First-principles data

With r2SCAN+rVV10, we obtain for an isolated slab with 6 metal-atom layers built from bulk P42/nmc Hf0.5Zr0.5O2 in the (101) orientation (indexed with a 3.6 × 3.6 × 5.2 Å unit cell, Hf and Zr alternating plane by plane, unpassivated faces, 1 Ca at Hf sites plus 1 vacant O site per 45 Å² cell, dopants in the outermost cation layer) (remark: not checked against measurements; the doped film is only metastable) a layer-resolved mean bond-vector change on doping, cation layer 1 from the dopant side of 0.48 Å, a layer-resolved mean bond-vector change on doping, cation layer 2 from the dopant side of 0.26 Å, a layer-resolved mean bond-vector change on doping, cation layer 3 from the dopant side of 0.08 Å, a layer-resolved mean bond-vector change on doping, cation layer 4 from the dopant side of 0.02 Å, a layer-resolved mean bond-vector change on doping, cation layer 5 from the dopant side of 0.01 Å and a layer-resolved mean bond-vector change on doping, cation layer 6 from the dopant side of 0.01 Å. With r2SCAN+rVV10, we obtain for a substrate-free ZrO2 film with a thickness of 6 cation layers, cut parallel to the (111) plane of the polar Pca21 crystal (bulk polarization along c, 1×2 supercell (92 Å²) containing 2 Al in place of Zr in the central layers and 1 O vacancy, with 2 OH⁻ bound to the positive termination and as many H⁺ to the negative) (remark: not checked against measurements) an average bond-vector change from doping in cation layer 1, counting from the positively polarized face of 0.05 Å, an average bond-vector change from doping in cation layer 2, counting from the positively polarized face of 0.13 Å, an average bond-vector change from doping in cation layer 3, counting from the positively polarized face of 0.29 Å, an average bond-vector change from doping in cation layer 4, counting from the positively polarized face of 0.08 Å, an average bond-vector change from doping in cation layer 5, counting from the positively polarized face of 0.02 Å and an average bond-vector change from doping in cation layer 6, counting from the positively polarized face of 0.01 Å. Calculations on a vacuum-separated ZrO2 (001) slab containing 6 cation layers and constructed from the monoclinic structure (space group P21/c) (2×1 cell, bare, 1 Zn on Zr sites and 1 O vacancy per 54 Å² cell, dopants in the middle layers) with r2SCAN+rVV10 (remark: not checked against measurements; the doped film is only metastable) yield a mean doping-induced bond-vector change in cation layer 1 from the surface, averaged over both faces of 0.14 Å, a mean doping-induced bond-vector change in cation layer 2 from the surface, averaged over both faces of 0.19 Å and a mean doping-induced bond-vector change in cation layer 3 from the surface, averaged over both faces of 0.37 Å. With r2SCAN+rVV10, we obtain for an antipolar Pbca ZrO2 (001) slab in vacuum (6 cation layers) (planes indexed in a 10.1 × 5.3 × 5.1 Å lattice, bare surfaces, 2 lanthanum replacing zirconium and 1 oxygen vacancy per 53 Å² cell, dopants in the middle of the film) (remark: not checked against measurements; the doped film is only metastable) a mean doping-induced bond-vector change in cation layer 1 from the surface, averaged over both faces of 0.10 Å, a mean doping-induced bond-vector change in cation layer 2 from the surface, averaged over both faces of 0.24 Å and a mean doping-induced bond-vector change in cation layer 3 from the surface, averaged over both faces of 0.39 Å.